Computed values

transition-state theory on r2SCAN+rVV10 gives the reaction [C8H17O3P]H* + HfCl4 → [C8H17O3P]HfCl3* + HCl at a full inhibitor layer of octylphosphonic acid (bound by OctPO3H2 → PC8H18O3* + ½ H2; 5.4 per nm²), less one molecule per cell, on clean (110) facet of W (lateral cell area 1.48 nm², under 10 Pa of gas) (remark: not checked against measurements; from a constrained structure, not a true saddle; the reference layer relaxed to a lower form; the top may be a constrained point on the way into the layer; with estimated vibrations) a log10 of the prefactor of the reaction from the adsorbed state in s⁻¹ (250 °C) of 11.6 and a log10 of the rate constant of the reaction from the adsorbed state in s⁻¹ (250 °C) of -16.8.
transition-state theory on optB88-vdW//r2SCAN+rVV10 predicts that the reaction [C4H10O3P]H* + Hf(NEtMe)4 → [C4H10O3P]Hf(NEtMe)3* + HNEtMe (Hf(NEtMe)4 = tetrakis(ethylmethylamido)hafnium) at a full inhibitor layer of butylphosphonic acid (bound by BuPO3H2 → PC4H10O3* + ½ H2; 5.7 per nm²), less one molecule per cell, on clean (0001) facet of Ru (lateral cell area 1.57 nm², under 10 Pa of gas) (remark: not checked against measurements; a chelated product may be lower; a product has no bond to the surface, and might desorb; the reference layer relaxed to a lower form; the separated products may be too high; with estimated vibrations) has a log10 of the rate constant of desorption of the gaseous product in s⁻¹ (250 °C) of 9.3.
transition-state theory on rev-vdW-DF2//r2SCAN+rVV10 gives the reaction O-H* + Ru(acac)2(CO)2 → O-Ru(acac)(CO)2* + Hacac (Ru(acac)2(CO)2 = bis(acetylacetonato)dicarbonylruthenium) at a full inhibitor layer of acetic acid (bound by AcOH + OH* → C2H3O2* + H2O; 0.7 per nm²) on methyl-terminated amorphous SiO2 with residual OH (2.8 Si-CH3 and 1.4 OH per nm²), a model of SiOCH (lateral cell area 1.45 nm², under 10 Pa of gas) (remark: not checked against measurements; crowded by its periodic images; from a constrained structure, not a true saddle; one patch of a glass that a learned potential made; the slab may have a lower form; the top may be a constrained point on the way into the layer; with estimated vibrations) a Arrhenius activation energy of the reaction from the adsorbed state (250 °C) of 1.98 eV and a log10 of the rate constant of the reaction from the adsorbed state in s⁻¹ (250 °C) of -7.4.
transition-state theory on rev-vdW-DF2//r2SCAN+rVV10 predicts that the reaction C2F3O2* + H2O → CF3COOH + OH* at a full inhibitor layer of CF3COOH (bound by CF3COOH + OH* → C2O2F3* + H2O; 4.2 per nm²) on amorphous HfO2 with 6.7 OH per nm² (1.19 nm² cell, gas at 10 Pa) (remark: r2SCAN+rVV10 missed its lab check on layers' densities and losses; a higher saddle may lie on the way; one patch of a glass that a learned potential made) has a Arrhenius activation energy of the reaction from the adsorbed state (250 °C) of 1.51 eV, a log10 of the rate constant of the reaction from the adsorbed state in s⁻¹ (250 °C) of -2.0, a log10 of the reverse rate constant in s⁻¹ (250 °C) of 11.6 and a log10 of the reaction probability per collision (250 °C) of -9.0.
transition-state theory on r2SCAN+rVV10 predicts that bis(ethylcyclopentadienyl)ruthenium adsorbed on hydroxylated rutile SnO2(110), with 4.7 terminal OH and 4.7 bridging OH per nm² (1.29 nm² surface unit cell) (remark: not checked against measurements; an electron probably moves on adsorption; sensitive to the slab's thickness) has a Arrhenius activation energy of molecular desorption (250 °C) of 0.79 eV, a log10 of the prefactor of molecular desorption in s⁻¹ (250 °C) of 17.4, a log10 of the rate constant of molecular desorption in s⁻¹ (150 °C) of 7.9, a log10 of the rate constant of molecular desorption in s⁻¹ (250 °C) of 9.7, a log10 of the rate constant of molecular desorption in s⁻¹ (350 °C) of 10.9 and a log10 of the rate constant of molecular desorption in s⁻¹ (450 °C) of 11.8.
optB88-vdW//r2SCAN+rVV10 predicts that the reaction MoOCl4 → MoCl4* + O* on NH2- and H-passivated Si(100)-(2×1) with one of each on every dimer and the NH2 groups lined up on a single side of the row (1.18 nm² surface unit cell) (remark: r2SCAN+rVV10 missed its lab check on barriers; an electron probably moves on adsorption) has an activation barrier (from the adsorbed state) of 0.94 eV.
transition-state theory on r2SCAN+rVV10 predicts that the reaction O-H* + Hf(NEtMe)4 → O-Hf(NEtMe)3* + HNEtMe (Hf(NEtMe)4 = tetrakis(ethylmethylamido)hafnium) on OH/4H-SiC(0001) (one OH on every first-layer Si) (lateral cell area 1.80 nm², under 10 Pa of gas) (remark: this method missed its lab check on sticking probabilities; on the hexagonally stacked one of this polytype's two terraces) has a Arrhenius activation energy of the reaction from the adsorbed state (250 °C) of 0.10 eV, a log10 of the prefactor of the reaction from the adsorbed state in s⁻¹ (250 °C) of 12.4, a log10 of the rate constant of the reaction from the adsorbed state in s⁻¹ (250 °C) of 11.5, a log10 of the reverse rate constant in s⁻¹ (250 °C) of 9.6 and a log10 of the reaction probability per collision (250 °C) of -1.5.
r2SCAN+rVV10 predicts that the reaction C5HF6O2* + H2 → Hhfac + H* at a full inhibitor layer of hexafluoroacetylacetone (enol) (bound by Hhfac → C5HO2F6* + ½ H2; 2.8 per nm²) on bare TiN(100) slab (1.78 nm² surface unit cell) (remark: an unconfirmed saddle; its electronic state is in doubt) has a lower bound on the transition state's imaginary frequency of 178 cm-1 and a zero-point correction to the transition-state energy (relative to the separated reactants) of 0.19 eV.